Computed values

HSE06-D3(BJ)//r2SCAN+rVV10 run on Si(100)-(2×1), with one H on each dimer atom, etch step H2O2(g) → H2O (near the surface, with no covalent bond to it) + O (on its neighbour Si and a further Si), with the surface's Si-Si parted (the first reaction of H2O2 near the Si-Si back bond of (*Si)2(*SiH)SiH), 1.18 nm² cell (remark: not checked against measurements) finished: binding energy of the reactant on the surface before reaction (negative if bound) = -0.27 eV, reaction energy relative to the separated reactants = -4.81 eV
r2SCAN run on Ni3Si in #221, C interstitial, energetically preferred site, C with 6 neighboring Ni finished: net Bader charge of carbon = -0.77 e, C Bader volume = 6.4 Å^3
PBEsol run on alpha-quartz SiO2, Pd diffusing interstitially, path: the lowest for long-range travel along one line, charge 0 (remark: a rival form or path lies close; not checked against measurements) finished: migration volume (positive if pressure raises the barrier) = 3.7 Å^3, slope of migration energy vs. tensile biaxial strain in the (001) plane = -13 meV/%, min. dE_m/dε over orientations (uniaxial stress ∥ [100], tensile ε > 0) = -25 meV/%, (∂Em/∂ε)_max over orientations, uniaxial stress along [100], tension positive = 4 meV/%
PBEsol on rescaled r2SCAN geometries run on TaN in #187, free-standing [10-10] NW (diameter 1.23 nm), 56 atoms/cell, cell formula Ta28N28, 300 K, I ∥ wire axis (remark: not checked against measurements; the k-mesh may miscount a channel) finished: ballistic Landauer conductance at μ − EF = -0.2 eV = 3.38 G₀, ballistic Landauer conductance at μ − EF = -0.1 eV = 3.09 G₀, ballistic Landauer conductance at μ − EF = +0.1 eV = 3.33 G₀, ballistic Landauer conductance at μ − EF = +0.2 eV = 3.18 G₀
r2SCAN+rVV10 run on Mg and Ti co-doped wurtzite AlN (16.7% and 16.7% of cation sites, respectively), zero external stress, single Al32Mg8Ti8N48 SQS cell, concerted ferroelectric switching via layered hexagonal geometry finished: average displacement of the anions with respect to the cations = 1.133 Å, path-averaged effective charge of an anion = -3.01 e
r2SCAN run on a-InGaZnO4:H_i, charge state -1, H forms a hydroxyl on an O with two Ga neighbours (1.95, 1.95 Å), nearest other O 2.19 Å from H (remark: a learned potential made the glass; this method's wavenumbers just missed their lab check) finished: O-H stretching mode frequency (harmonic) = 3566 1/cm, R_O-H = 0.976 Å, q_Bader(H) = 0.61 e
HSE06 run on 4H-SiC, Cu substitutional on Si, 4H polytype, charge +1, spin 1, on the hexagonal site of Si, about C1 symmetry, nucleus: C with 4 Si at 1.88 to 1.89 Å, 2.98 Å from the atom with the most spin finished: smallest-magnitude principal value of the ¹³C hyperfine tensor = 3.20 MHz, intermediate-magnitude principal value of the ¹³C hyperfine tensor = 3.33 MHz, principal ¹³C hyperfine coupling constant of largest magnitude = 10.3 MHz, core spin-polarisation contribution to the ¹³C Fermi contact term = -2.43 MHz
ωB97M-V/C-PCM//B3LYP-D4 run on the aqueous cleavage of the Hf-O bond of Hf(OH)3-OHf(OH)3 (a cluster model of HfO2) by HBr, 3 further explicit waters, etchant at 1 mol/L, its parts already together, a path on which the metal first binds the new group (remark: this method missed its lab check; includes the metal's uptake of water; the metal may hold too few waters; forms with a further bridge, which can be much lower, were left out) finished: Gibbs free energy of the reactant complex relative to the separated reactants at 25 °C = -149.6 kJ/mol, G(TS1) − G(separated reactants) for Hf–Br formation at 25 °C = -133.6 kJ/mol, Gibbs free energy change from the separated reactants to the bond-intact intermediate bearing a new non-water ligand on the metal center at 25 °C = -184.1 kJ/mol, relative free energy of TS2 at 25 °C (Hf-O cleavage, separated reactants taken as zero) = -122.0 kJ/mol, G(product complex) − G(separated reactants) at 25 °C = -134.9 kJ/mol
PBEsol on rescaled r2SCAN geometries run on CoSi in #198, freestanding 0.66 nm (100) film, 12 atomic planes, top and bottom Co/Si-terminated and truncated 0.87 Å above the next Co/Si plane, ordered O adatoms on the top face at a coverage of 5.2 nm⁻², 300 K, in-plane transport along the less conducting <100> axis (remark: not checked against measurements) finished: width-normalised ballistic conductance for a chemical potential shift of -0.2 eV = 1.60 G₀/nm, width-normalised ballistic conductance for a chemical potential shift of -0.1 eV = 1.68 G₀/nm, width-normalised ballistic conductance for a chemical potential shift of +0.1 eV = 2.13 G₀/nm, width-normalised ballistic conductance for a chemical potential shift of +0.2 eV = 2.93 G₀/nm
rev-vdW-DF2//r2SCAN+rVV10 run on bare Mo(110), HfCl4 adsorbed, 1.12 nm² cell (remark: this method missed its lab check on desorption) finished: adsorption energy for molecular (undissociated) adsorption, negative if favorable = -2.88 eV
HSE06 run on β-Si3N4, O interstitial next to an O substitutional on N, charge 0, spin 1/2, on the N site with 3 Si at a mean 1.73 Å, about Cs symmetry, nucleus: O with 2 Si at 1.65 Å, part of the defect, 4.56 Å from the atom with the most spin finished: isotropic ¹⁷O hyperfine constant A_iso = -0.03 MHz, anisotropic ¹⁷O hyperfine coupling constant b (A∥ = a + 2b) = -0.12 MHz, ¹⁷O quadrupole coupling constant = -5.56 MHz, EFG asymmetry parameter η = 0.30, local spin population from Voronoi analysis = 0.000 electrons
PBEsol run on polar orthorhombic (Pca21) ZrO2 with La on 3.12% of the cation sites, Y on 3.12% of the cation sites and compensating vacancies on 1.56% of the O sites, stress-free, one quasi-random Zr30LaYO63 cell, uniform polarization reversal with oxygen crossing the cation planes, through Pbcm (remark: not checked against measurements) finished: ferroelectric switching barrier = 127.5 meV per formula unit, energy difference between the reversed and initial states at fixed dopant positions = -2.8 meV per formula unit, Ps along c (ΔP/2) = 65.4 μC/cm²
transition-state theory on rev-vdW-DF2//r2SCAN+rVV10 run on clean TiN(100), reaction RuO4 → RuO4* (between the inhibitors) at a full inhibitor layer of acetylacetone (enol) (bound by Hacac → C5H7O2* + ½ H2; 3.4 per nm²), cell footprint 1.78 nm², gas pressure set to 10 Pa (remark: not checked against measurements; each molecule is taken to wait as the bound ion; from a constrained structure, not a true saddle; the top may be a constrained point on the way into the layer; with estimated vibrations) finished: log10 of the reaction probability at 250 °C = -2.2
r2SCAN-D4//ωB97X-D3(BJ) run on gas-phase dissociative electron attachment e⁻ + B(CH2tBu)Cl2 → BCl2 + CH2tBu⁻ (remark: not checked against measurements) finished: thermochemical threshold at 0 K = 4.05 eV
r2SCAN+rVV10 run on perovskite SrTiO3 with 6 Zr for Ti in 8 formula units, one quasi-random cell, stress-free, space group P21 (remark: not checked against measurements) finished: average bond length at the Sr sites = 2.698 Å, shortest nearest-neighbour bond length at Sr sites = 2.481 Å, Sr-site ECoN = 8.6, maximum Sr displacement from the ideal position = 0.19 Å, average bond length at the Zr sites = 2.087 Å, shortest nearest-neighbour bond length at Zr sites = 2.068 Å
scalar-relativistic Hartree-Fock run on Li–Ag pair (neutral atoms, isolated), lowest electronic state found, relative to the separated-atom limit (remark: not checked against measurements) finished: potential energy of interaction with the atoms 0.1 Å apart = 9487.5 eV, potential energy of interaction with the atoms 0.125 Å apart = 6534.3 eV, potential energy of interaction with the atoms 0.15 Å apart = 4740.3 eV, potential energy of interaction with the atoms 0.2 Å apart = 2801.3 eV, potential energy of interaction with the atoms 0.25 Å apart = 1816.6 eV, potential energy of interaction with the atoms 0.3 Å apart = 1218.9 eV